Simulation summary

compound & symmetry & functional & remark & result \\
\hline
Ba3SiO3(PO4)(OH) & C2 & r2SCAN + spin-orbit coupling & - & r2SCAN gap with the coupling 5.88 eV \\
NSb₃Ti₅ & P6₃/mcm & r²SCAN & - & volume 16.7 Å³ per atom \\
GaRuSr₂ & R3m & r2SCAN+rVV10 & metallic, and in good metals electrons carry most of the heat & electronic thermal conductivity by Wiedemann Franz at 300 K (r2SCAN) 30 W/(m K); bulk over shear modulus 2.72; longitudinal sound speed 3.18 km/s; transverse sound speed 1.58 km/s; mean sound speed 1.77 km/s; Debye temperature 166 K; minimum lattice thermal conductivity 0.35 W/(m K) \\
H₄Li₆O & Cmcm & r²SCAN & - & electron density of states mass 2.3 m_e; effective density of conduction states at 300 K 8.8e+19 per cm³; distance to the next conduction band 0.24 eV; hole mass 1.8 m_e; hole density of states mass 11 m_e; effective density of valence states at 300 K 9e+20 per cm³ \\
Pd7SnSi2 & I4/mmm & r²SCAN & - & interband ε2 (3 eV) 10; interband ε2 (5 eV) 6.6 \\
BLaRh₃ & Pm3̄m & r²SCAN & - & field gradient Vzz (La) 0.00 ×10²¹ V/m²; field gradient Vzz (Rh) -5.33 ×10²¹ V/m²; field gradient's asymmetry (Rh) 0.00; field gradient Vzz (B) 0.00 ×10²¹ V/m² \\
Ca3ReH7 & P63/mmc & r²SCAN & - & mean electron effective mass 1.00 electron masses \\
C₂FeMn₄ & C2 & r²SCAN & - & shear modulus 81.8 GPa; Young's modulus 203 GPa; Poisson ratio 0.24; density 6.97 g/cm³; hydrostatic bulk modulus 129 GPa; universal anisotropy index 1.4 \\
Ti4Ir5Zn & P4/mmm & r²SCAN & - & resistivity times mean free path along worst axis 41.2 ×10⁻¹⁶ Ω m² \\
Fe₅Ni & Cmmm & r²SCAN & - & reflectance (450 nm) 53 %; reflectance (550 nm) 55 %; reflectance (633 nm) 57 %; reflectance (650 nm) 58 % \\
CsAuPSe2S & C2/m & r2SCAN+rVV10 & - & nearest neighbours (P–S) 1.98 Å; nearest neighbours (P–Se) 2.24 Å; nearest neighbours (Au–Se) 2.41 Å; nearest neighbours (Cs–S) 3.56 Å \\
Hf₆SiSn₂ & P6̄2m & r²SCAN & - & interband ε2 (0.5 eV) 29; interband ε2 (0.75 eV) 27; interband ε2 (1 eV) 32; interband ε2 (1.25 eV) 30; interband ε2 (1.5 eV) 28; interband ε2 (2 eV) 26 \\